Calculated properties

one Mg atom on free-standing graphene with a 21.8° tilt boundary of pentagons and heptagons, where it lands; r2SCAN+rVV10 (remark: the spin state depends on the k-mesh); Hirshfeld moment on Mg 0.83 μB; total spin moment of the cell 1.72 μB
Mg single atom on pristine 1T-phase HfSe2 monolayer, free-standing, at its adsorption site; r2SCAN+rVV10 (remark: the spin state depends on the k-mesh); Hirshfeld moment on Mg 0.02 μB; total spin moment of the cell 2 μB
one Mg atom on free-standing pristine monolayer 1T-ZrS2, at the transition state for passing through; r2SCAN+rVV10 (remark: the spin state depends on the k-mesh); Hirshfeld moment on Mg 0.01 μB; total spin moment of the cell 2 μB